Simulation summary

HSE06 hybrid DFT gives interstitial gold in elemental silicon-I (net charge +1 e) (remark: from a small supercell, whose images affect the defect strongly; rough, as an atom is too loosely held to be harmonic) a radial force constant kr between Au and each of its 6 nearest Si neighbours of 6.0 eV/Å².
RPBE//rev-vdW-DF2 predicts that the reaction Mo(NH)(CO)2* → MoN(CO)2* + H* on Mo/N-terminated β-Mo2N(001) (remark: this method puts whole depositions too far uphill) has a reaction energy for separately adsorbed reactants and products of 0.09 eV.
r2SCAN on PBEsol geometries gives randomly distributed substitutional W on Al sites in ruthenium monoaluminide (RuAl) (Pm-3m, #221) (concentration 6% on the aluminum sublattice, 2.8 per 100 sites overall) an electronic density of states at the Fermi energy, N(EF) of 0.71 states/(eV atom).
r2SCAN+rVV10 predicts that w-Al0.75Sc0.25N:Ga with Ga at 16.7% of cation sites ((0001)-oriented film at 0% biaxial strain, single Al28Sc12Ga8N48 special quasirandom structure) (remark: this method missed its lab check) has an electronic dielectric constant in the basal plane of 4.97 and a high-frequency dielectric constant parallel to the c axis of 5.18.
CCSD(T)//ωB97X-D3(BJ) gives the gas-phase ion-pair dissociation e⁻ + C2F3Cl → CF2CCl⁺ + F⁻ + e⁻ (parent molecule: chlorotrifluoroethylene) (remark: not checked against measurements; a ground state's spin is unsure) a thermodynamic threshold (T = 0 K) of 11.15 eV.
DFT (PBEsol) predicts that the band of the bend of OH bonded to Hf (one mode per cell) at the reacting site before the step O-H* + SiMe2(NMe2)2 → O-SiMe2(NMe2)* + HNMe2 on hydroxylated m-HfO2(-111) (2.3 terminal OH and 2.3 μ-OH per nm²) (1.3 nm² per periodic cell) (remark: not checked against measurements) has an infrared intensity per cell for polarization perpendicular to the surface of 18 km/mol.
r2SCAN+rVV10 predicts that tricarbonyl(1,3-cyclohexadiene)ruthenium adsorbed on a full inhibitor layer of acetic acid (bound by AcOH + OH* → C2H3O2* + H2O; 3.4 per nm²), less one molecule per cell, on amorphous SiO2 with 4.1 OH/nm² (in-plane cell area 1.45 nm²) (remark: one patch of a glass that a learned potential made; the slab has a lower form) has a shortest O–C distance between the molecule and an inhibitor (O in the molecule, C in the inhibitor) of 2.80 Å, a Δz of the precursor's Ru from the undisturbed layer's top heavy atom, positive above it of 0.1 Å and a q_Bader of the adsorbed molecule of 0.00 e.
harmonic transition-state theory on RPBE//rev-vdW-DF2 gives the reaction CHCO* → CH* + CO* on W(110) a log10(k1/s⁻¹), forward step, T = 200 °C of 4.7, a log10(k1/s⁻¹), forward step, T = 300 °C of 6.2, a log10(k1/s⁻¹), forward step, T = 400 °C of 7.3 and a log10 of the site-normalized backward rate constant in s⁻¹ at unit coverages, 300 °C of 1.8.
B2GP-PLYP-D3(BJ)//ωB97X-D3(BJ) predicts that the gas-phase ion-pair formation e⁻ + ZnEt2(SMe2) → ZnEt(SMe2)⁺ + C2H5⁻ + e⁻ (remark: not checked against measurements) has a thermodynamic threshold (T = 0 K) of 8.07 eV.
harmonic transition-state theory on RPBE//rev-vdW-DF2 gives the reaction Al(CH3CH(CH2)CH3)(dmap)* → Al(CH3CH(CH2)CH3)* + dmap* on Al-terminated θ-CuAl2(001) (dmap: 1-dimethylamino-2-propoxide) (remark: DFT didn't follow the whole path) a log10(k1/s⁻¹), forward step, T = 200 °C of 3.4, a log10(k1/s⁻¹), forward step, T = 300 °C of 5.1, a log10(k1/s⁻¹), forward step, T = 400 °C of 6.3 and a log10 of the site-normalized backward rate constant in s⁻¹ at unit coverages, 300 °C of 6.3.
dielectric-dependent range-separated hybrid r2SCAN gives substitutional Bi on the Se site in a freestanding puckered SnSe monolayer (remark: an unsure charge correction; such values missed their lab check) a transition level ε(2+/+) measured from the VBM of 0.16 eV, a transition level ε(2+/+) measured down from the CBM of 2.03 eV and a charge-state transition energy E(+2/+1) on the absolute vacuum scale of -4.92 eV.
r2SCAN + transition-state theory gives interstitial H in amorphous Ga2O3 (180-atom sample no. 5) (remark: a learned potential made the glass; the activation energy is too high, to judge by measurements) a log D (base 10, D in cm²/s) for the +1 charge state at 100 °C of -19.7, a log D (base 10, D in cm²/s) for the +1 charge state at 200 °C of -15.8, a log D (base 10, D in cm²/s) for the +1 charge state at 300 °C of -13.3 and a log D (base 10, D in cm²/s) for the +1 charge state at 400 °C of -11.5.